Computed values

## Zr4Co7Ga6 in Im-3m, (100) surface
r2SCAN meta-GGA results
surface energy γ: 2.15 J/m^2

## monoclinic K2O11Sb4 in C2/m, monoclinic
an optimally tuned hybrid (PBE-based) results
optimally tuned α_SR: 26.2 %
spatial spread of the Wannier orbital on which the hybrid functional is tuned: 0.91 Å²